Mo$_3$IrO$_8$ in #148, O$_{i}^{0}$ defect, 24 atoms per supercell, pure elements as reference; r²SCAN (remark: doubtful: it includes the strain energy of another functional's geometry); E$_f$ 1.39 eV
In2BrI in Amm2, (110) surface, 9.8 Å film; HSE; EA 3.23 eV